Computed values

monoclinic Hf6CN5 (space group C2/m, #12) by DFT-PBEsol → average volume per atom 11.5 Å³ per atom
lead hexafluorozirconate, (110) thin film, thickness of about 9 Å, with substitution of the outermost F by Br by DFT-HSE06 → calculated band gap 4.62 eV
LaPt2B2C (space group I4/mmm), (100) surface, 3.8 Å film by DFT-HSE06 → calculated band gap 0.00 eV [experimental value: bulk LaPt2B2C (LuNi2B2C type, I4/mmm): band gap 0 eV (a metal, no gap)]
(100)-oriented tetragonal ordered In0.8Al0.2P0.6Sb0.4 surface (space group I-4m2, #119), 4.3 Å thick film by AM05 → calculated band gap 1.03 eV